Task: estimate the r2SCAN result for NaBa4B10O18BrF2 (P21/c).
Answer: effective electron mass at 12° to the a direction 0.71 m₀, conduction-band effective mass along b 0.89 m₀ and electron mass 12° off the ab-plane normal 0.95 m₀

Task: estimate the r2SCAN result for YScN2 (P4/mmm, No. 123).
Answer: m_n* parallel to the (001) plane 0.24 m₀ and electron mass parallel to the c-axis 0.25 m₀

Task: estimate the r2SCAN result for KSrOsO4 (I4mm, No. 107).
Answer: m_n* parallel to the (001) plane 0.53 m₀

Q: What does r2SCAN give for KCu2(SO4)2(OH)·H2O (Cm, No. 8)?
A: The conduction-band effective mass along b is 15 m₀.

Q: What does r2SCAN give for La2MgZnSe5 (Cmc21, No. 36)?
A: The electron mass parallel to the a-axis is 0.56 m₀, the electron mass parallel to the c-axis is 0.84 m₀ and the conduction-band effective mass along b is 1.9 m₀.

Task: estimate the r2SCAN+rVV10 result for La6MgGe2Se14 (P3).
Answer: m_n* parallel to the (001) plane 1.6 m₀ and electron mass parallel to the c-axis 0.47 m₀

Task: estimate the r2SCAN result for CuPN2 (I-42d, No. 122).
Answer: m_n* parallel to the (001) plane 0.37 m₀ and electron mass parallel to the c-axis 0.58 m₀

Task: estimate the r2SCAN+rVV10 result for Na3Fe(NH3)(CN)5·7H2O (P-1, No. 2).
Answer: electron mass parallel to the a-axis 2.4 m₀

Task: estimate the r2SCAN+U result for Ba2PmMoO6 (C2/m, No. 12).
Answer: conduction-band effective mass along b 0.69 m₀ and electron mass parallel to the a-axis 0.69 m₀

Q: What does r2SCAN+U give for ZnNi4O5 (C2/m, No. 12)?
A: The electron mass in a direction 16° away from the perpendicular to the b–c plane is 0.31 m₀, the conduction-band effective mass along b is 0.31 m₀ and the effective mass of electrons at an angle of 16° to the crystallographic c axis is 0.31 m₀.

Task: estimate the r2SCAN+rVV10 result for ScUSe4 (P2/m, No. 10).
Answer: conduction-band effective mass along b 2.9 m₀ and electron mass parallel to the c-axis 3.4 m₀

Task: estimate the r2SCAN+U+rVV10 result for CsPb2TiCl8 (P-1, No. 2).
Answer: electron mass parallel to the a-axis 1.5 m₀, m_e* at 12° from b 24 m₀ and electron mass 12° off the ab-plane normal 44 m₀